Formula & Space group & System & Functional & Remark & Result \\
\hline
β-Si3N4(10-10) with 4.5 NH2 and 4.5 NH per nm² & - & adsorbed product of the step N-H* + HfCl4 → N-HfCl3* + HCl, coverage 0.76 per nm² & r2SCAN on r2SCAN+rVV10 geometries & the product may have lower forms & change in vacuum level on adsorption (after minus before) 0.78 eV \\
low-cristobalite SiO$_{2}$(101) carrying 4.9 NH$_{2}$ per 100 Å² & - & reaction N-H* + SiCl4 → N-SiCl3* + HCl (first ligand exchange), lateral cell size 1.63 nm² & HSE06-D3(BJ)//r2SCAN+rVV10 with a ωB97M-V cluster correction & r2SCAN+rVV10 missed its lab check on barriers; the surface is metastable, as it has a lower form & E$_{a}$ (from the adsorbed state) 0.28 eV; saddle-point energy relative to the reactant asymptote -0.20 eV; reverse activation energy relative to the adsorbed products 0.21 eV; overall barrier for reaction and desorption, taken as the largest uphill energy difference from any earlier to any later state 0.31 eV \\
polar orthorhombic (Pca21) Hf0.75Zr0.25O2 with Sr on 6.25% of the cation sites and compensating vacancies on 3.12% of the O sites & - & stress-free, one quasi-random Hf23Zr7Sr2O62 cell & PBEsol & - & average clamped static dielectric constant 23.3; low-frequency dielectric constant along [100], the long axis, at constant strain 21.3; b-axis static k value at fixed strain 24.1; ε$_{33}$^S (static, polar axis c) 24.6 \\
RuAl & Pm-3m & pure shear stress on the (110) plane in the [1-10] direction & r2SCAN & - & minimum eigenvalue of the acoustic tensor at 23.5% shear strain 17.0 GPa \\
gaseous GeBr3⁺ & - & cation of: tribromogermyl radical & ωB97M-V//ωB97X-D3(BJ) & - & spin multiplicity of the lowest electronic state 1 \\
two-atom system of uncharged Ca and Bi in free space & - & unrestricted formalism, lowest electronic state obtained & scalar-relativistic r2SCAN & - & expectation value of the total spin-squared operator S² at r = 0.3 Å 0.75; expectation value of the total spin-squared operator S² at r = 0.35 Å 0.76; expectation value of the total spin-squared operator S² at r = 0.4 Å 0.76; expectation value of the total spin-squared operator S² at r = 0.45 Å 0.76; expectation value of the total spin-squared operator S² at r = 0.5 Å 0.76; expectation value of the total spin-squared operator S² at r = 0.6 Å 0.77 \\
heavily Sn-doped 4H-SiC (P6_3mc) with 2.78% substitution on the Si sublattice (1.3×10²¹ cm⁻³) & - & periodically repeated neutral dopants, h site coordinated by 4 C, r2SCAN lattice constants of the pristine host, site symmetry 3m, no SOC & LAK on r2SCAN geometries & not checked against measurements & calculated undoped band-gap energy E$_{g0}$ 3.008 eV \\
RuCp2 adsorbed on Si(100)-(2×1), with one H on each dimer atom & - & molecular adsorbate, areal density 0.85 nm⁻² & r2SCAN+rVV10 & not checked against measurements & adsorbate binding energy E$_{b}$ (more negative = stronger binding) -0.53 eV \\
Mo(110) with a terrace Cl coverage of 5.4 nm⁻² & - & etch step *MoCl4 + *Cl → MoCl5(g) (the Mo is an adatom, and takes Cl from the terrace), A = 1.12 nm² per surface cell & r2SCAN+rVV10 & not checked against measurements & activation energy 0.84 eV; reverse activation energy from the adsorbed products 0.57 eV \\
two-atom system of uncharged K and Au in free space & - & zero of energy at infinitely separated atoms, lowest electronic state obtained & scalar-relativistic ωB97M-V & not checked against measurements & interaction energy at a separation of 1.3 Å 42.98 eV; interaction energy at a separation of 1.4 Å 28.17 eV; interaction energy at a separation of 1.5 Å 18.39 eV; interaction energy at a separation of 1.6 Å 11.89 eV; interaction energy at a separation of 1.8 Å 4.552 eV; interaction energy at a separation of 2 Å 1.015 eV \\
gas-phase reaction TaO(OiPr)3 → TaO(OH)(OiPr)2 + propene & - & - & transition-state theory on ωB97M(2)//PBE0-D3(BJ) & not checked against measurements & log10(k∞/s⁻¹) at 200 °C -12.3; log10(k∞/s⁻¹) at 300 °C -7.5; log10(k∞/s⁻¹) at 400 °C -4.2 \\
BaPdAs & P-6m2 & r2SCAN lattice parameters and atomic positions & r2SCAN + Boltzmann transport with a constant relaxation time & this method missed its lab check on Hall coefficients for a constant mean free path; without dispersion, so weakly bound layers or chains may lie too far apart; so anisotropic that a polycrystal's value can lie far from the mean & ordinary R$_{H}$ (B ∥ a, B → 0, 295 K) 3.34 ×10⁻¹⁰ m³/C; weak-field ordinary Hall constant at 295 K for a c-axis field (positive if hole-like) 5.21 ×10⁻¹⁰ m³/C; ordinary R$_{H}$ at 295 K (low-field limit, directional average, negative if electron-like) 3.96 ×10⁻¹⁰ m³/C \\
amorphous In-Ga-Zn oxide (In:Ga:Zn = 1:3:2) & - & O atom (neighbours Ga at 1.84 Å (which has 4 O), Ga at 1.86 Å (4 O), In at 2.16 Å (6 O)), defect-free, quenched sample 4, 1 eV broadening, energy scale calibrated to ZnO's measured peak & r2SCAN with half a core hole & such values missed their lab check; a learned potential made the glass & X-ray absorption onset E$_{onset}$ at the O K edge (0.25 Mb criterion) 532.42 eV; O K-edge XAS centroid (528–548 eV) 539.43 eV; energy of the 1st of 3 peaks in the oxygen K-edge X-ray absorption spectrum 534.2 eV; energy of the 2nd of 3 maxima in the oxygen K-edge X-ray absorption spectrum 539.0 eV; E$_{peak}$ (O K-edge absorption, peak 3 of 3) 546.8 eV \\
amorphous In-Ga-Zn oxide (In:Ga:Zn = 3:1:2) & - & Ga atom (bonded to 4 O; 3.81 Å from the defect) at an O vacancy holding one H (charge -1; as H on metal; the missing O was bonded to 4 In; nearest metals In at 1.9 Å, In at 2.0 Å, In at 2.3 Å, In at 2.3 Å and Ga at 3.5 Å) & LAK on r2SCAN geometries & such values missed their lab check; a learned potential made the glass; metals trap two of the electrons, and in HSE06 such forms are almost never as stable as charge +1 & ⁷¹Ga quadrupolar coupling constant C_Q 14.2 MHz \\
gas-phase reaction PH2(NHMe) → PH + MeNH2 & - & - & r2SCAN-D4//PBE0-D3(BJ) & not checked against measurements & ΔH_298K for the reaction 202.0 kJ mol⁻¹ \\
gas-phase dissociative electron attachment e⁻ + Ti(SMe)4 → Ti(SMe)3 + SMe⁻ & - & - & B2GP-PLYP-D3(BJ)//ωB97X-D3(BJ) & not checked against measurements & thermodynamic energy threshold E$_{thr}$ at 0 K 1.67 eV \\